(110) face of silicon whose topmost atoms each carry a single hydrogen atom, O atom (in Cl2HMoO2; bonded to Mo) of reacted MoO2Cl2 (turned into Cl2HMoO2 (with H from the slab, on Si)), coverage 0.80 per nm² by HSE06 ΔSCF on r2SCAN+rVV10 geometries (remark: its lab check passed, but had no case like this; other products may be lower; less sure, as electrons probably drifted into a level that the hole pulls down) -> O 1s BE (vs. E_vac of the adsorbate-free surface, one-point calibration to experiment) 535.99 eV
Nb4CoP in P4/mcc, r2SCAN structure by HSE06 hybrid DFT -> average carrier speed at the Fermi level 3.19 ×10⁵ m/s
Ir(111)-(2×2)-O (θ = 1/4, fcc sites), C atom (in C4F5; bonded to F and 2 C, and to Ir of the surface; one of 2 alike) of reacted hexafluorobutadiene (split into F (on Ir) and C4F5 (on Ir and O)), coverage 0.98 per nm² by r2SCAN on r2SCAN+rVV10 geometries (remark: other products may be lower) -> ground-state Bader charge of C 0.55 e, QTAIM charge of C in the presence of the core hole, including the hole's charge -0.29 e, Bader electron gain ΔN of the adsorbate in response to core ionization (overestimates the transferred charge) 0.96, spread of initial-state C 1s binding-energy shifts over like sites (maximum minus minimum) 0.11 eV
β-trisilicon tetranitride, complex of oxygen at an interstitial site and hydrogen at an interstitial site, net spin 0 μB at charge +1 and 1 μB at charge 0 by HSE06 hybrid DFT (remark: one charge is never the lowest (negative U)) -> charge-state transition level (+1/0) referenced to the VBM 1.25 eV, charge-state transition level (+1/0) under the CBM 4.51 eV
ScAl7N8 in Cm, B on N's site, an ordered alloy, on the 2a site with 4 Al neighbours at a mean 1.94 Å by r2SCAN meta-GGA (remark: the spin is unsure) -> μ_B in the PAW sphere at defect charge state q = +3 0.26 μ_B, μ_B in the PAW sphere at defect charge state q = +1 0.89 μ_B, μ_B in the PAW sphere at defect charge state q = 0 0.59 μ_B, μ_B in the PAW sphere at defect charge state q = -1 0.29 μ_B
a-In-Ga-O (cation ratio In:Ga = 1:1), In atom (neighbours O at 2.00, 2.04, 2.23 and 2.39 Å; H at 1.81 Å; nearest metal Ga at 3.26 Å; 1.63 Å from the defect) at an O vacancy holding one H (charge -1; as H on metal; the missing O was bonded to 3 In; nearest metals In at 1.6 Å, In at 2.1 Å, Ga at 3.1 Å, In at 3.5 Å and In at 3.6 Å) by HSE06 on r2SCAN geometries (remark: such values missed their lab check, which had only other elements; a learned potential made the glass; it may ionize in a larger cell; metals trap two of the electrons, and in HSE06 such forms are almost never as stable as charge +1) -> ¹¹⁵In NMR quadrupolar coupling parameter C_Q 354 MHz, asymmetry η_Q of the quadrupole coupling tensor 0.72
amorphous SiO2 with 4.1 OH per 100 Å² of surface, reaction O-H* + HfCp(NMe2)3 → O-Hf(C5H5)(NMe2)2* + HNMe2 (HfCp(NMe2)3 = (cyclopentadienyl)tris(dimethylamido)hafnium) at a full inhibitor layer of (dimethylamino)trimethylsilane (bound by SiMe3(NMe2) + H* → SiC3H9* + C2H7N; 2.8 per nm²), 1.45 nm² cell, gas at 10 Pa by transition-state theory on rev-vdW-DF2//r2SCAN+rVV10 (remark: not checked against measurements; a spectator ligand has slipped on or left its metal; from a constrained structure, not a true saddle; one patch of a glass that a learned potential made; the slab has a lower form; with estimated vibrations) -> log10 of the reverse rate constant in s⁻¹ at 250 °C 8.6
amorphous phase of In-Ga-Zn-O with 10:1:1 cation stoichiometry, O atom (neighbours Ga at 1.87 Å (which has 4 O), In at 2.09 Å (5 O), In at 2.10 Å (4 O); 2.35 Å from the defect) at an O vacancy (charge 0; the missing O was bonded to 3 In; nearest metals In at 1.7 Å, In at 2.1 Å, In at 2.1 Å, In at 3.1 Å and In at 3.6 Å) by r2SCAN meta-GGA (remark: not checked against measurements; a learned potential made the glass; with the core hole its sign may differ) -> O 1s XPS binding energy shift (initial-state approximation) referenced to the mean of all O sites in the defect-free film 0.22 eV, initial-state O 1s core-level binding energy shift relative to the same atom in the defect-free structure 0.38 eV
SiHSiH(a) → 2 SiH(a) over Ru(10-11) by r2SCAN+rVV10//rev-vdW-DF2 (remark: the same calculation in rev-vdW-DF2 missed its lab check; an adsorbate has partly split) -> barrier height from the adsorbed reactant to the transition state 0.79 eV
BCC Ta asymmetric tilt GB (Σ3, GB planes (22-1)/(001), tilt axis [1-10]) by GGA-PBEsol (remark: the same calculation in r2SCAN missed its lab check) -> GBE (grain boundary energy) 0.933 J m⁻²
the reaction Ni(Me-amd)* + H* → Ni* + HMe-amd* on Ni(111), HMe-amd: N,N'-dimethylacetamidine, Me-amd: N,N'-dimethylacetamidinate by optB88-vdW//rev-vdW-DF2 (remark: the same calculation in rev-vdW-DF2 missed its lab check) -> energy barrier measured from the isolated adsorbed reactants 1.22 eV
amorphous phase of In-Ga-Zn-O with 5:1:6 cation stoichiometry, O atom (bonded to 2 In and 1 Ga; 3.89 Å from the defect) at an O vacancy holding two H (charge +2; as one H on metal and a hydroxyl; the missing O was bonded to 1 In and 3 Zn; nearest metals Zn at 1.8 Å, In at 2.0 Å, Zn at 2.4 Å, Zn at 2.4 Å and In at 3.6 Å) by HSE06 on r2SCAN geometries (remark: such values missed their lab check; a learned potential made the glass; includes a lasting rearrangement of the glass) -> ¹⁷O quadrupolar coupling constant C_Q 2.52 MHz